Computed values

HSE06 run on Al2InGa2As5 in Cm, -2.4% biaxial strain in the (010) plane finished: lowest q = 0 optical phonon frequency ν_opt (minus sign if imaginary) = 56.98 cm⁻¹
AM05 run on MgCaScIn in F-43m finished: lowest q = 0 optical phonon frequency ν_opt (minus sign if imaginary) = 126.2 cm⁻¹
PBEsol run on CuNb5 in Cmmm finished: lowest q = 0 optical phonon frequency ν_opt (minus sign if imaginary) = 111.9 cm⁻¹
PBEsol run on Ba2CuSe3 in Immm finished: lowest q = 0 optical phonon frequency ν_opt (minus sign if imaginary) = 49.61 cm⁻¹
HSE06 run on Pb4CdSTe4 in R3m, +1.2% shear strain between [11-20] and [1-100] finished: lowest q = 0 optical phonon frequency ν_opt (minus sign if imaginary) = 19.63 cm⁻¹
SOGGA run on In3BAs3Sb in Pm finished: lowest q = 0 optical phonon frequency ν_opt (minus sign if imaginary) = 17.61 cm⁻¹
CHGNet 0.3.0 (machine-learned potential) run on δ′-NbN in P63/mmc, +1.5% uniaxial strain along [1-100], other dimensions held finished: lowest q = 0 optical phonon frequency ν_opt (minus sign if imaginary) = 83.53 cm⁻¹
r²SCAN run on MgScNO in Pmma finished: lowest q = 0 optical phonon frequency ν_opt (minus sign if imaginary) = 130.8 cm⁻¹, mean κ_lat (T = 300 K) = 37.74 W/m·K, average lattice thermal conductivity of the isotopically pure crystal at 300 K = 38.43 W/m·K
PBEsol run on D022 vanadium trialuminide in I4/mmm, +1.6% uniaxial strain along [100], other dimensions held finished: lowest q = 0 optical phonon frequency ν_opt (minus sign if imaginary) = 217.1 cm⁻¹
PBEsol run on In3As2Sb in Pmn2_1 (remark: metallic, and in good metals electrons carry most of the heat; the lattice part leaves out scattering by electrons, so may be too high) finished: lowest q = 0 optical phonon frequency ν_opt (minus sign if imaginary) = 33.26 cm⁻¹, mean κ_lat (T = 300 K) = 9.345 W/m·K, average lattice thermal conductivity of the isotopically pure crystal at 300 K = 9.363 W/m·K
PET-OMAD-S (machine-learned potential) run on CsNaCdSe2 in I-4m2 finished: lowest q = 0 optical phonon frequency ν_opt (minus sign if imaginary) = 43.47 cm⁻¹
SG4 run on Rb3AuCl2 in Immm finished: lowest q = 0 optical phonon frequency ν_opt (minus sign if imaginary) = 37.64 cm⁻¹